DFT results

Within r2SCAN, CuSrBaGeSi2 [Fmmm, #69] is found to have a stiffness coefficient c11 of 144 GPa, a stiffness coefficient c12 of 26.1 GPa, a stiffness coefficient c13 of 29.7 GPa, a stiffness coefficient c22 of 106 GPa, a stiffness coefficient c23 of 20.7 GPa and a stiffness coefficient c33 of 146 GPa.
Sc6GeAs3P2 [C2/m, #12] was studied in r2SCAN, where its volume per atom equals 20.0 Å³ per atom.